Simulation summary

CoAl3 (space group Pm-3m), Si substituting for Al, 1 in 24 by GGA-PBEsol → ΔE_sub 0.37 eV
Al1 In4 P3 Sb2 (space group R3m), (11-20)-oriented surface, 4.3 Å film by GGA-PBEsol → conduction band minimum below the vacuum level 3.67 eV
magnesium mercury sulfide MgHg2S3 (space group P3m1), (11-20)-oriented surface, 8.2 Å film by PBEsol+D3(BJ) → valence band maximum below the vacuum level 5.94 eV
CuCrS2 (space group R3m), Pd substituting for Cu, 1 in 7 by GGA-PBEsol → net spin magnetization integrated over the cell 20 μ_B, largest on-site spin moment 2.779 μ_B
ordered Ga0.5Al0.5As (space group P1), Si(Ga) (site 1 of 3), 1 in 6 by LDA → lattice parameter a 4.013 Å, lattice constant b 6.486 Å, cell parameter along the c axis 10.39 Å, mean dopant-site bond length (CN = 4) 2.391 Å, lattice volume change on a per-atom basis -0.003 %
Ge1 O6 Sn1 Zn2 (space group R3) by GGA-PBE → theoretical widest gap in the density of states around EF 1.152 eV, theoretical occupied-unoccupied gap 1.152 eV
TiNbCN (space group P-1), neutral N-on-C antisite, 32-atom cell, from the pure elements by vdW-DF-C09 (remark: doubtful: it includes the strain energy of another functional's geometry) → ΔEf -1.93 eV
BaSr2ZrTi2O9 (space group P-3m1) by rigid-ion Morse (force field) → elastic stiffness constant C44 85.37 GPa, maximum zone-centre vibrational frequency of the computational cell 880.1 cm^-1, polycrystalline Poisson's ratio ν (Hill average) 0.272, polycrystalline longitudinal elastic wave velocity vl 7.275 km/s, transverse elastic wave velocity in the polycrystal 4.073 km/s, Debye temperature from elastic constants 573.8 K
Sn2S3Se (space group Cm), sheet, 3 layers by r²SCAN+D3(BJ) (remark: doubtful) → valence band maximum below the vacuum level 6.33 eV
wurtzite InSb (space group P63mc), (10-10) surface, 15.9 Å film by GGA-PBEsol → specific surface energy 0.39 J/m^2
tantalum germanide TaGe2 (space group Fddd), (0 0 1)-oriented surface, 8.9 Å film by GGA-PBEsol → workfunction 4.50 eV
Mo1 Se1 Te1 (space group R3m), ultrathin sheet, 2 layers by LDA (remark: doubtful) → conduction band minimum below the vacuum level 5.02 eV
calcium niobium titanium oxide Ca2NbTiO6 (space group P4/mmm) by SevenNet-l3i5 (machine-learned potential) → K0 174 GPa
Ni-Fe compound NiFe (space group C2/m) by GGA-PBEsol → shortest interatomic distance 2.459 Å
Cd1 Se1 Te1 Zn1 (space group R3m), (11-20)-oriented surface, 6.6 Å film by SevenNet-0+D3(BJ) (machine-learned potential) → specific surface energy 0.44 J/m^2
marcasite FeTe2 (space group Pnnm), (0 0 1)-oriented surface, 3.9 Å film by SevenNet-l3i5 (machine-learned potential) → specific surface energy 0.53 J/m^2